- EuIr2Sb2 [I4/mmm, No. 139]: LDA mean density of states in a window of roughly ±0.2 eV centred on E_F 0.649 states/eV per atom, electron spin polarization in an energy window around E_F 25.32 %, largest atomic spin magnetic moment 6.743 Bohr magnetons
- Ge2MnNiY [I-4m2, No. 119]: LDA magnetic moment 0.42 Bohr magnetons per atom
- GdMnPb2Ru [I-4m2, No. 119]: r2SCAN (remark: doubtful: it includes the strain energy of another functional's geometry) formation energy -0.03 eV/atom
- F7PbSb [P-1, No. 2]: rVV10 computed energy gap 3.48 eV
- Ge3N8Si3 [R3, No. 146]: HSE06 computed energy gap 4.81 eV
- Cd2Mg2SSe3 [P3m1, No. 156]: HSE06 bulk modulus B_0 52 GPa
- Cs2MoI6 [P-3m1]: PBEsol bulk modulus B_0 12 GPa
- Fe7Ge6Zr4 [Im-3m, No. 229], +4.5% biaxial strain in the (001) plane, other dimensions held: PBEsol (remark: doubtful) magnetic moment 0.33 Bohr magnetons per atom
- Br7Nb3Te [P3m1, No. 156]: SevenNet-l3i5+D3(BJ) (machine-learned potential) formation energy -1.06 eV/atom
- AuCa2IO2 [R-3m, No. 166]: PBEsol computed lowest direct band-gap energy E_dir 2.657 eV
- Mn2U [Imma, No. 74]: HSEsol computed energy gap 0.00 eV; vs experimental value: Mn2U (MgCu2 type, Fd-3m): band gap 0 eV (metallic, no gap)
- cinnabar-type HgO, -1% uniaxial strain along [11-20]: HSE06+D3 (remark: doubtful) hole conductivity effective mass (directional harmonic mean) 1.570 m₀
- Cs4PRb2Sb [P-6m2, No. 187]: r2SCAN0 (remark: doubtful) computed energy gap 1.27 eV
- BLiMgN2 [I-4m2, No. 119]: HSEsol Debye temperature from elastic wave velocities 546.9 K
- C17H10N5O8Te4 [P-1]: rMS-RPBEl hole conductivity effective mass (directional harmonic mean) 1.009 m₀
- Ag2GaS4Sc [C2, No. 5], I-4 order: PBEsol V/N 22.1 Å³/atom
- Br3K [R-3m, No. 166]: r2SCAN elastic constant C11 8.26 GPa, elastic constant C12 7.30 GPa, elastic constant C13 9.18 GPa, elastic constant C33 23.90 GPa, elastic constant C44 0.02 GPa
- tetragonal BaO4W: r2SCAN formation energy -2.88 eV/atom; vs experimental value: formation enthalpy -1634 kJ/mol (tetragonal)
- KBaSrO6At [F-43m]: PBEsol V/N 16.5 Å³/atom
- AsCdPSi [I2_12_12_1, No. 24]: LDA computed energy gap 1.02 eV
- C5H9NO6S [P-1], -1.5% uniaxial strain along [001]: PBEsol+D3(BJ) computed lowest direct band-gap energy E_dir 3.123 eV
- Co2RuSi3Ti3 [Cm, No. 8]: PET-OMat-S (machine-learned potential) bulk modulus B_0 143 GPa
- Ag2F6Ti [P-31m, No. 162]: LDA (remark: doubtful: the cell is unstable against strain in DFT) elastic constant C11 68.79 GPa, elastic constant C12 93.59 GPa, elastic constant C13 87.85 GPa, elastic constant C33 106.9 GPa, elastic constant C44 -49.07 GPa
- RbNa5As2 [Immm], -1% biaxial strain in the (010) plane: PBE0 computed energy gap 0.90 eV
- Ir3Pd [Pmmn, No. 59], on the lattice of Co3Pd: PBEsol bulk modulus B_0 844 GPa
- YGeSi [Cmcm]: LDA+U mean density of states in a window of roughly ±0.2 eV centred on E_F 0.430 states/eV per atom
- In3AlP4 [R-3m]: PET-OMat-S (machine-learned potential) V/N 19.9 Å³/atom
- C10H4N2S2 [P-1, No. 2], at 4 GPa: LDA computed energy gap 1.22 eV
- C3Si2Sn7 [P3m1, No. 156], at 4 GPa: r2SCAN mean density of states in a window of roughly ±0.4 eV centred on E_F 0.350 states/eV per atom
- Al3B4N6As [R3m], -0.8% biaxial strain in the (0001) plane: MS-PBEl computed energy gap 0.00 eV
- CaLaGa4 [F-43m]: mBEEF V/N 21.0 Å³/atom
- F5InMg [Immm, No. 71]: MS2 computed lowest direct band-gap energy E_dir 4.737 eV